Calculated properties

[r2SCAN] Hf3Cu2Zn3 (P-62m): nearest-neighbour bond length d(Cu–Zn) = 2.57 Å, nearest-neighbour bond length d(Hf–Cu) = 2.69 Å
[r2SCAN] La₂HfIr₄Si₃ (No. 115): nearest-neighbour bond length d(Ir–Si) = 2.44 Å, nearest-neighbour bond length d(Hf–Ir) = 2.62 Å, nearest-neighbour bond length d(La–Ir) = 3.18 Å
[r2SCAN] Li₂CaZrF₈ (No. 82): nearest-neighbour bond length d(Li–F) = 1.88 Å, nearest-neighbour bond length d(Zr–F) = 2.09 Å, nearest-neighbour bond length d(Ca–F) = 2.30 Å
[r²SCAN+rVV10] C₁₃H₁₃NOSe (No. 2): nearest-neighbour bond length d(H–O) = 0.99 Å, nearest-neighbour bond length d(C–H) = 1.08 Å, nearest-neighbour bond length d(C–N) = 1.35 Å, nearest-neighbour bond length d(C–O) = 1.35 Å, nearest-neighbour C–C distance = 1.37 Å, nearest-neighbour bond length d(C–Se) = 1.86 Å
[r2SCAN] La₈Ru₃Rh (No. 8): nearest-neighbour bond length d(La–Ru) = 2.46 Å, nearest-neighbour bond length d(La–Rh) = 2.74 Å
[r²SCAN+U] Li₄Fe₃Sn₂V₃O₁₆ (No. 1): nearest-neighbour bond length d(Li–O) = 1.81 Å, nearest-neighbour bond length d(V–O) = 1.85 Å, nearest-neighbour bond length d(Fe–O) = 2.00 Å, nearest-neighbour bond length d(Sn–O) = 2.03 Å
[r²SCAN+rVV10] CsMnPaSe₃ (No. 63): nearest-neighbour bond length d(Mn–Se) = 2.51 Å, nearest-neighbour bond length d(Pa–Se) = 2.85 Å, nearest-neighbour bond length d(Cs–Se) = 3.59 Å
[r²SCAN+U] Ca₃CoRhO₆ (No. 15): nearest-neighbour bond length d(Rh–O) = 1.97 Å, nearest-neighbour bond length d(Co–O) = 2.09 Å, nearest-neighbour bond length d(Ca–O) = 2.31 Å
[r2SCAN] InTi₃N₂ (No. 194): nearest-neighbour bond length d(Ti–N) = 2.06 Å, nearest-neighbour bond length d(In–Ti) = 2.98 Å
[r²SCAN+rVV10] Cs2PbCu2Cl6 (C2/m): nearest-neighbour bond length d(Cu–Cl) = 2.22 Å, nearest-neighbour bond length d(Pb–Cl) = 2.85 Å, nearest-neighbour bond length d(Cs–Cl) = 3.49 Å
[r2SCAN] Zn₃Al₄ (No. 191): nearest-neighbour Zn–Zn distance = 2.47 Å, nearest-neighbour Al–Al distance = 2.52 Å
[r2SCAN] La₂ZnRuO₆ (No. 11): nearest-neighbour bond length d(Ru–O) = 1.94 Å, nearest-neighbour bond length d(Zn–O) = 2.02 Å, nearest-neighbour bond length d(La–O) = 2.33 Å
[r2SCAN] SrP₅ (No. 4): nearest-neighbour P–P distance = 2.13 Å, nearest-neighbour bond length d(Sr–P) = 3.04 Å
[r2SCAN] Ba₆Rh₂PtAu (No. 146): nearest-neighbour bond length d(Ba–Rh) = 3.00 Å, nearest-neighbour bond length d(Ba–Pt) = 3.14 Å, nearest-neighbour bond length d(Ba–Au) = 3.29 Å
[r2SCAN] Sr₂ScO₄ (No. 139): nearest-neighbour bond length d(Sc–O) = 2.04 Å, nearest-neighbour bond length d(Sr–O) = 2.43 Å
[r2SCAN] Pd8InP2 (C2/m): nearest-neighbour bond length d(Pd–P) = 2.32 Å, nearest-neighbour bond length d(Pd–In) = 2.70 Å